DFT results

- rhombohedral Sb3InTe6 in R3m, No. 160: r2SCAN+D3(BJ) a-axis length 4.279 Å, lattice parameter c 61.13 Å, density ρ 6.403 g/cm³, average distance from each atom to its closest neighbor 3.003 Å
- trigonal CoPd3Sn4 in P-3m1, No. 164, in the unit cell of CoCu3Sn4: MACE-MPA-0 (machine-learned potential) compression modulus 148 GPa
- monoclinic BaTaO2 in C2/m, No. 12: PBEsol (remark: doubtful: it relaxed to a cell whose proportions differ from the given one's by over 8%) calculated energy gap 0.00 eV
- rhombohedral SrGeF in R-3m, No. 166: LDA (remark: without LO-TO splitting) highest phonon wavenumber at q = 0 (without LO–TO splitting) 297 cm^-1
- trigonal Nb3CrAl2Si2 in P3m1, No. 156: PBEsol density ρ 5.554 g/cm³, average distance from each atom to its closest neighbor 2.469 Å, a-axis length 3.416 Å, lattice parameter c 13.04 Å, mean distance between the silicon site and the 6 closest atoms 2.420 Å
- rhombohedral TiTaCo3Ir in R3m, No. 160: PBEsol atomic volume 12.9 A^3/atom
- Sr2FeAsO6 in I4/m, spins ferromagnetic: HSE06 (remark: doubtful) reciprocal of the direction-averaged inverse hole effective mass 1.091 m_0
- Ca3Ag2Sn2As4 in P-3m1: rev-vdW-DF2 atomic volume 25.3 A^3/atom